Simulation summary

ordered Sc₀.₄Ga₀.₆N (Imm2)
functional: r²SCAN
static permittivity: 11

AgBiOSe (P4/nmm)
functional: GGA-PBEsol
remark: doubtful
static permittivity: 101

Cs₃TeO₄F (P4̄3m)
functional: r²SCAN
static permittivity: 7

In₂PbICl₅ (P1)
functional: GGA-PBEsol
static permittivity: 15

Ba4AsBrCl4 (Cm)
functional: GGA-PBEsol
static permittivity: 10

BeZn₂CdSeTe₃ (Pm), 4 GPa
functional: GGA-PBEsol
remark: doubtful
static permittivity: 10

CaIn₂SnO₆ (R3), +0.75% biaxial strain parallel to (101̄0)
functional: GGA-PBEsol
static permittivity: 12

YAsO₃ (R3m)
functional: r²SCAN
static permittivity: 7